mixed Cl/F-terminated Ge(100)-(2×1), made from the one-Cl-per-dimer-atom surface by replacing 0.8 Cl per nm² with F, lateral cell area of 1.28 nm²
functional: HSE06//r²SCAN+rVV10
remark: r2SCAN+rVV10 missed its lab check on level shifts
valence band maximum of the slab's upper half relative to vacuum: -6.74 eV
E<sub>LUMO</sub> − E<sub>vac</sub> for the upper half of the slab: -5.01 eV